Computed values

ordered HgSe0.5S0.5 (P1); HSE06+D3(BJ) (remark: doubtful: it includes the strain energy of another functional's geometry); ΔE_mix vs. P3221 HgSe and P3221 HgS 6.392 meV per atom